Task: estimate the r²SCAN on r²SCAN+rVV10 geometries result for reacted B2H6 (rearranged) on bare hexagonal La2O3(0001) (coverage 0.83 per nm²) (remark: other products may be lower).
Answer: E_vac(with adsorbate) − E_vac(without adsorbate) 0.76 eV

Q: What does r²SCAN-D4/SMD//B3LYP-D4 give for Ge–Si bond oxidation in GeH(SiH3)(OH)-SiH3 (SiGe cluster model) by aqueous H2SO5 (concerted oxidation pathway, 3 extra explicit waters, 1 mol L⁻¹ pre-associated etchant) (remark: this method missed its lab check; ωB97M-V's barriers for Ge and SiGe are far above those from measured etch rates)?
A: The Gibbs free energy barrier at 25 °C (largest rise from the reactants or any preceding minimum) is 55.1 kJ mol⁻¹ and the log10 of the Eyring rate constant per bond (s⁻¹) at 25 °C and 1 M preassociated etchant is 3.1.

Task: estimate the LAK ΔSCF on r²SCAN geometries result for an In atom (neighbours O at 2.11, 2.11, 2.17 and 2.22 Å; H at 1.77 Å; nearest metal Zn at 3.18 Å; 1.77 Å from the defect) at an O vacancy holding one H (charge -1; as H on metal; the missing O was bonded to 3 In; nearest metals In at 1.9 Å, In at 2.0 Å, In at 3.4 Å, In at 3.5 Å and Zn at 3.5 Å) in amorphous In-Zn-O with In:Zn = 5:1 (remark: not checked against measurements; a learned potential made the glass; it may ionize in a larger cell; metals trap two of the electrons, and in HSE06 such forms are almost never as stable as charge +1; without the cell's charged background, about 0.2 eV higher per unit of positive charge).
Answer: In 3d chemical shift in binding energy, referenced to the average of all In sites in the defect-free film 0.11 eV

Q: What does HSE06 on r²SCAN geometries give for β-Ga2O3 (C2/m) with Te on 4.17% of the Ga sites (1.6×10²¹ cm⁻³) (periodic array of neutral dopants, site beside 6 O, at the undoped r2SCAN lattice, site symmetry m, no spin-orbit coupling) (remark: not checked against measurements; another form is close in energy, and other methods may prefer it)?
A: The theoretical mean energy of the majority-spin Te p level in the gap above the valence band edge is 3.59 eV, the theoretical E − EV at the bottom of the majority-spin Te p gap level is 3.50 eV, the theoretical maximum energy of the majority-spin Te p-derived gap states above the VBM is 3.69 eV, the occupancy f of the majority-spin gap level with Te p character is 100 % and the fraction on the tellurium atom of the majority-spin Te p level in the gap is 55 %.

Task: estimate the ωB97M-V/SMD//B3LYP-D4 result for the aqueous cleavage of the Si-Si bond of Si(OH)-Si at a corner of a ten-atom cage cut from silicon and capped with H, as on a (111) face (a cluster model of silicon) by OH⁻ with N(CH3)4⁺ (3 further explicit waters, etchant at 1 mol/L, its parts already together, direct path with no adduct) (remark: this method missed its lab check).
Answer: electronic energy ΔE of the prereaction complex referenced to the free reactants -93.3 kJ mol⁻¹, electronic energy of the first transition state relative to the separated reactants (Si-O forms, Si-Si breaks and H transfer) -21.5 kJ/mol, intermediate's electronic energy (after bond scission and attachment of a new group to the center) referenced to the reactants at infinite separation -67.7 kJ mol⁻¹, relative electronic energy of TS2 (H transfer, separated reactants as zero) -46.8 kJ mol⁻¹ and relative electronic energy of the product complex (separated reactants set to zero) -160.4 kJ mol⁻¹

Q: What does collision-limit rate theory on ωB97M-V//ωB97X-D3(BJ) give for the gas-phase ligand exchange Mo((CH3)3CN)2Cl2 + BH3 → MoH((CH3)3CN)2Cl + BH2Cl (remark: not checked against measurements; no saddle was found, and the real rate may be far lower; the pair may be trapped as a complex)?
A: The decadic logarithm of an upper limit on the probability that a collision results in reaction at 100 °C in the high-pressure limit is -1.7, the decadic logarithm of an upper limit on the probability that a collision results in reaction at 200 °C in the high-pressure limit is -1.2, the decadic logarithm of an upper limit on the probability that a collision results in reaction at 300 °C in the high-pressure limit is -0.8 and the decadic logarithm of an upper limit on the probability that a collision results in reaction at 400 °C in the high-pressure limit is -0.6.

Task: estimate the RPBE//r²SCAN+rVV10 result for the reaction O-Ti(OEt)3* + H2O → O-Ti(OH)(OEt)2* + EtOH (co-reactant's ligand exchange; following O-H* + Ti(OEt)4 → O-Ti(OEt)3* + EtOH; the grafted Ti is bonded to one O of the surface) on SiO2(101) (α-cristobalite, 4.9 single silanols/nm²) (cell area 1.63 nm²) (remark: not checked against measurements).
Answer: adsorption energy E_ads of the reactant (negative = exothermic) -0.28 eV, reaction energy from separated reactants to separated products -0.09 eV, energy of the separated products relative to the separated reactants for the best site identified -0.14 eV, energy change on going from infinitely separated reactants to surface-bound products, before any desorb -0.08 eV and desorption energy of the gas-phase product -0.01 eV

Q: What does r²SCAN on HSE06 geometries give for the Ta–Al complex (Ta_Hf–Al_Hf) in orthorhombic hafnium oxide (No. 29) (charge -1, spin 1/2, about C1 symmetry, nucleus: Hf with 7 O at 2.03 to 2.29 Å, 3.46 Å from the atom with the most spin) (remark: hardly checked against measurements for such a metal; the electron may be partly the host's own; the isotropic part lacks core polarization)?
A: The Hf-177 isotropic HFCC is 7.02 MHz and the ¹⁷⁷Hf dipolar HFC A_dip (A∥ = A_iso + 2A_dip) is 0.29 MHz.

Task: estimate the HSE06 result for interstitial O near the interface of amorphous HfO2 on amorphous In2O3 (1.7 Å into the amorphous HfO2 from interface 2, bonded to 2 In + 1 O at charge +2, bonded to 2 Hf + 1 In at charge -2) (remark: one site in one model; the defect moves or rebonds away from this site; this method missed its lab check).
Answer: isotropic O-17 hyperfine coupling constant of the atom with the largest spin density, charge state -1 -66.1 MHz

Q: What does r²SCAN ΔSCF give for the Zr–In complex (Zr_Ga–In_Ga) in beta-gallium oxide (charge +1, on the Ga site with 6 O at 1.94 to 2.07 Å, atom: O with 2 Ga at 1.88 to 2.12 Å, 1 Zr at 2.13 Å and 1 In at 2.23 Å, 2.1 Å from the defect) (remark: such values missed their lab check)?
A: The O 1s core-level shift relative to the same site in the perfect crystal is 0.36 eV, the O 1s core-level shift with respect to the site-averaged pristine bulk value is 0.46 eV, the initial-state O 1s binding-energy shift with respect to the corresponding site in the pristine crystal is 0.37 eV and the final-state relaxation contribution to the O 1s BE shift from the perfect-lattice value at the same site is -0.01 eV.

Q: What does ωB97M-V//ωB97X-D3(BJ) give for the gas-phase addition Rh(Me-amd)(CO) + SiH2Cl2 = Rh(Me-amd)(SiH2Cl)Cl(CO) (Me-amd: N,N'-dimethylacetamidinate) (remark: this method missed its lab check on transition metals' reaction enthalpies)?
A: The ΔH_rxn at 298 K is -135.4 kJ mol⁻¹, the Gibbs free energy of reaction at 100 °C and 1 bar is -66.5 kJ mol⁻¹, the Gibbs free energy of reaction at 200 °C and 1 bar is -47.5 kJ mol⁻¹, the Gibbs free energy of reaction at 300 °C and 1 bar is -28.6 kJ mol⁻¹ and the Gibbs free energy of reaction at 400 °C and 1 bar is -9.8 kJ mol⁻¹.

Q: What does HISS give for Si dangling bond back-bonded to two Si and one O near the Al2O3/Si(001) interface (0.6 Å into the Si from interface 1, the upper (001) face of Si against Al2O3, total charge 0, reaction: Si-H + NH3 → Si-NH2 + H2) (remark: one path at one site in one model; the bonds that change differ from those named; not checked against measurements)?
A: The Ea (forward) is 1.18 eV.

Q: What does LAK on r²SCAN geometries give for Mg-doped Si (Fd-3m, 3.9×10²⁰ cm⁻³, 0.781 at.% substitutional Mg) (periodic dopants in the neutral charge state, lattice vectors of the r2SCAN-relaxed undoped host, spin-orbit effects omitted) (remark: not checked against measurements; its carriers are neither clearly free nor bound)?
A: The magnetic moment per impurity atom is 2 μB, the spin magnetic moment at the Mg site is 0.06 μB and the mag. moment on the atoms bonded to Mg is 0.42 μB.

Task: estimate the r²SCAN+rVV10 result for the reaction Si-O + NH3 → Si-NH2 + H-O of one molecule with one Si-O bond in Hf2Si2O5N2 glass (3-bond average, typical sites) (remark: barely checked against measurements; a learned potential made the glass; probably about 0.2 eV too low, to judge by coupled cluster on molecules; the search is unsure in glasses with a metal; a higher saddle may lie on the way; includes the molecule's move from another atom, where it may react more easily; at some sites a higher saddle may lie on the way).
Answer: E_act with respect to the molecule's most favorable state next to the bond 1.99 eV

Task: estimate the ωB97X-D3(BJ) result for the gas-phase insertion WH2Cp2 + GeH2 → WH(GeH3)Cp2.
Answer: bond length r(W–H) (reactant 1, reacting bond) 1.70 Å, Mayer bond order (MBO) of the reactive W–H bond in the first reactant 0.90 and Hirshfeld charge of W in the first reactant 0.17 e

Task: estimate the PBE0-D3(BJ)/SMD//B3LYP-D4 result for the aqueous cleavage of the B-O bond of B(OH)2-OSi(OH)3 (a cluster model of borosilicate glass) by water (4 further explicit waters, in pure water, associative path) (remark: this method missed its lab check; in ωB97M-V/SMD it lies below a neighboring minimum, so is no barrier from that side).
Answer: Gibbs energy ΔG of transition state 2 (transfer of hydrogen) relative to the infinitely separated reactants at 25 °C 33.3 kJ mol⁻¹